formula, symmetry, system, method, theoretical Eg [eV]
MgPtSn (10-10), P-62m, 4.3 Å film, HSE06, 0.0
InAg, Pmma, -, HSE03, 0.0